Computed values

When Hf0.5Zr0.5O2 in the tetragonal P42/nmc structure with Ba replacing 3.12% of the cations, charge-balanced by vacancies on 1.56% of the O sites (epitaxially strained to the (111) plane of the polar phase at -1% biaxial strain, in its own lowest-energy orientation, single Zr16Hf15BaO63 SQS) is calculated with r2SCAN+rVV10 (remark: the tetragonal cell is distorted, and is tetragonal only on average), the effective coordination number of O is 3.4 and the average bond length lav of O is 2.144 Å.

We ran r2SCAN+rVV10 on polar orthorhombic (space group No. 29) ZrO2 co-substituted with La (3.12% of cation sites) and Ga (3.12% of cation sites) plus compensating O-site vacancies (1.56% of O sites) (unstressed, disorder represented by a single Zr30LaGaO63 quasirandom cell) and found that its effective coordination number of O is 3.3 and its average bond length lav of O is 2.139 Å.

When polar o-ZrO2 co-doped on the cation sublattice with La (12.5%) and Ta (12.5%) (unstressed, disorder represented by a single Zr24La4Ta4O64 quasirandom cell) is calculated with r2SCAN+rVV10 (remark: the polar phase is strongly distorted), the effective coordination number of O is 3.0 and the average bond length lav of O is 2.125 Å.

When antipolar orthorhombic (Pbca) Hf0.5Zr0.5O2 with Y on 18.8% of the cation sites and compensating vacancies on 4.69% of the O sites (stress-free, one quasi-random Hf13Zr13Y6O61 cell) is calculated with r2SCAN+rVV10 (remark: the antipolar phase is strongly distorted; a more distorted form of the stress-free antipolar phase is lower), the effective coordination number of O is 3.4 and the average bond length lav of O is 2.154 Å.

When polar orthorhombic (Pca21) Hf0.5Zr0.5O2 with La on 6.25% of the cation sites and compensating vacancies on 1.56% of the O sites (clamped to the polar phase's (111) plane at +2% biaxial strain, in its own lowest orientation, one quasi-random Hf15Zr15La2O63 cell) is calculated with r2SCAN+rVV10, the effective coordination number of O is 3.3 and the average bond length lav of O is 2.151 Å.

When P21/c Hf0.5Zr0.5O2 with 6.25% of the cations replaced by Ga, charge-balanced by O vacancies at 1.56% site concentration (epitaxially strained to the (001) plane of the polar phase at +3% biaxial strain, in its own lowest-energy orientation, single Hf15Zr15Ga2O63 SQS) is calculated with r2SCAN+rVV10, the effective coordination number of O is 3.3 and the average bond length lav of O is 2.124 Å.

When P21/c ZrO2 co-doped with 6.25% La and 6.25% Al on the cation sublattice, charge-compensated by vacancies on 3.12% of O sites (unstressed, disorder represented by a single Zr28La2Al2O62 quasirandom cell) is calculated with r2SCAN+rVV10, the effective coordination number of O is 3.2 and the average bond length lav of O is 2.124 Å.

When polar orthorhombic (Pca21) HfO2 with La on 6.25% of the cation sites and Mo on 3.12% of the cation sites (stress-free, one quasi-random Hf29La2MoO64 cell) is calculated with r2SCAN+rVV10, the effective coordination number of O is 3.3 and the average bond length lav of O is 2.126 Å.

We ran r2SCAN+rVV10 on Hf0.5Zr0.5O2 in the tetragonal P42/nmc structure with Mg replacing 3.12% of the cations, charge-balanced by vacancies on 1.56% of the O sites (epitaxially strained to the (001) plane of the polar phase at -3% biaxial strain, in its own lowest-energy orientation, single Zr16Hf15MgO63 SQS) and found that its effective coordination number of O is 3.3 and its average bond length lav of O is 2.128 Å.

When polar orthorhombic (Pca21) Hf0.5Zr0.5O2 with Ti on 6.25% of the cation sites ((001) film at +1% biaxial strain, one quasi-random Hf15Zr15Ti2O64 cell) is calculated with r2SCAN+rVV10, the effective coordination number of O is 3.3 and the average bond length lav of O is 2.129 Å.

When polar orthorhombic (space group No. 29) Hf0.5Zr0.5O2 with Si on 3.12% of cation sites and uncompensated V_O on 3.12% of the O sublattice (unstressed, disorder represented by a single Zr16Hf15SiO62 quasirandom cell) is calculated with r2SCAN+rVV10, the effective coordination number of O is 3.3 and the average bond length lav of O is 2.127 Å.

We ran r2SCAN+rVV10 on P21/c Hf0.5Zr0.5O2 with 6.25% of the cations replaced by Y, charge-balanced by O vacancies at 1.56% site concentration (epitaxially strained to the (001) plane of the polar phase at 0% biaxial strain, in its own lowest-energy orientation, single Hf15Zr15Y2O63 SQS) and found that its effective coordination number of O is 3.4 and its average bond length lav of O is 2.134 Å.

When Hf0.5Zr0.5O2 in the tetragonal P42/nmc structure with Ba replacing 6.25% of the cations, charge-balanced by vacancies on 3.12% of the O sites (epitaxially strained to the (111) plane of the polar phase at -2% biaxial strain, in its own lowest-energy orientation, single Hf15Zr15Ba2O62 SQS) is calculated with r2SCAN+rVV10 (remark: the tetragonal cell is distorted, and is tetragonal only on average), the effective coordination number of O is 3.3 and the average bond length lav of O is 2.137 Å.

We ran r2SCAN+rVV10 on P21/c Hf0.5Zr0.5O2 with 3.12% of the cations replaced by Be, charge-balanced by O vacancies at 1.56% site concentration (epitaxially strained to the (001) plane of the polar phase at +2% biaxial strain, in its own lowest-energy orientation, single Zr16Hf15BeO63 SQS) and found that its effective coordination number of O is 3.3 and its average bond length lav of O is 2.102 Å.

When antipolar orthorhombic (Pbca) HfO2 co-doped with 12.5 cat.% La and 6.25 cat.% Mo (unstressed, disorder represented by a single Hf26La4Mo2O64 quasirandom cell) is calculated with r2SCAN+rVV10, the effective coordination number of O is 3.2 and the average bond length lav of O is 2.124 Å.

We ran r2SCAN+rVV10 on polar orthorhombic (Pca21) Hf0.5Zr0.5O2 with Ge on 3.12% of the cation sites and uncompensated vacancies on 1.56% of the O sites (stress-free, one quasi-random Zr16Hf15GeO63 cell) and found that its effective coordination number of O is 3.4 and its average bond length lav of O is 2.133 Å.

When wurtzite Al0.67Sc0.33N with O on 12.5% of the anion sites and compensating vacancies on 4.17% of the cation sites (stress-free, one quasi-random Al30Sc16N42O6 cell) is calculated with r2SCAN+rVV10, the effective coordination number of O is 2.8 and the average bond length lav of O is 1.922 Å.

When P21/c HfO2 co-doped with 6.25% Y and 3.12% Ti on the cation sublattice, charge-compensated by vacancies on 1.56% of O sites (unstressed, disorder represented by a single Hf29Y2TiO63 quasirandom cell) is calculated with r2SCAN+rVV10, the effective coordination number of O is 3.4 and the average bond length lav of O is 2.124 Å.

When non-polar orthorhombic (Pbcn) Hf0.5Zr0.5O2 with Ti on 6.25% of the cation sites (stress-free, one quasi-random Hf15Zr15Ti2O64 cell) is calculated with r2SCAN+rVV10, the effective coordination number of O is 2.9 and the average bond length lav of O is 2.077 Å.

When polar o-ZrO2 co-doped on the cation sublattice with Ga (6.25%) and Ta (6.25%) (unstressed, disorder represented by a single Zr28Ga2Ta2O64 quasirandom cell) is calculated with r2SCAN+rVV10, the effective coordination number of O is 3.3 and the average bond length lav of O is 2.123 Å.

We ran r2SCAN+rVV10 on wurtzite-type GaN doped with beryllium on 4.17% of the cation sites and oxygen on 4.17% of the anion sites (unstressed, disorder represented by a single Ga46Be2N46O2 quasirandom cell) and found that its effective coordination number of O is 3.7 and its average bond length lav of O is 1.988 Å.

When polar orthorhombic (Pca21) Hf0.5Zr0.5O2 with Si on 6.25% of the cation sites ((001) film, -2% biaxial strain, one Hf15Zr15Si2O64 SQS) is calculated with r2SCAN+rVV10, the effective coordination number of O is 3.1 and the average bond length lav of O is 2.070 Å.

We ran r2SCAN+rVV10 on polar orthorhombic (Pca21) Hf0.5Zr0.5O2 with Ce on 6.25% of the cation sites (epitaxially strained to the (111) plane of the polar phase at -1% biaxial strain, in its own lowest-energy orientation, single Hf15Zr15Ce2O64 SQS) and found that its effective coordination number of O is 3.4 and its average bond length lav of O is 2.139 Å.

When tetragonal (P42/nmc) HfO2 with Lu on 3.12% of the cation sites and Ta on 3.12% of the cation sites (stress-free, one quasi-random Hf30LuTaO64 cell) is calculated with r2SCAN+rVV10, the effective coordination number of O is 3.3 and the average bond length lav of O is 2.132 Å.

We ran r2SCAN+rVV10 on P21/c Hf0.5Zr0.5O2 with 6.25% of the cations replaced by Al, charge-balanced by O vacancies at 1.56% site concentration (epitaxially strained to the (001) plane of the polar phase at -1% biaxial strain, in its own lowest-energy orientation, single Hf15Zr15Al2O63 SQS) and found that its effective coordination number of O is 3.3 and its average bond length lav of O is 2.105 Å.

We ran r2SCAN+rVV10 on monoclinic Hf0.5Zr0.5O2 (P21/c) alloyed with Sn at 37.5% of the metal sites (unstressed, disorder represented by a single Sn12Hf10Zr10O64 quasirandom cell) (remark: the monoclinic phase is strongly distorted) and found that its effective coordination number of O is 3.0 and its average bond length lav of O is 2.095 Å.

When (La, Ta) co-doped monoclinic ZrO2 (P21/c) with 6.25% La and 6.25% Ta on the cation sites (epitaxially strained to the (001) plane of the polar phase at -2% biaxial strain, in its own lowest-energy orientation, single Zr28La2Ta2O64 SQS) is calculated with r2SCAN+rVV10, the effective coordination number of O is 3.3 and the average bond length lav of O is 2.123 Å.

We ran r2SCAN+rVV10 on (Lu, Nb) co-doped monoclinic ZrO2 (P21/c) with 12.5% Lu and 12.5% Nb on the cation sites (unstressed, disorder represented by a single Zr24Lu4Nb4O64 quasirandom cell) and found that its effective coordination number of O is 3.4 and its average bond length lav of O is 2.134 Å.

When polar o-Hf0.5Zr0.5O2 with 12.5% of the cations replaced by Tb and 3.12% of the O sites left vacant as compensation (unstressed, disorder represented by a single Hf14Zr14Tb4O62 quasirandom cell) is calculated with r2SCAN+rVV10, the effective coordination number of O is 3.3 and the average bond length lav of O is 2.145 Å.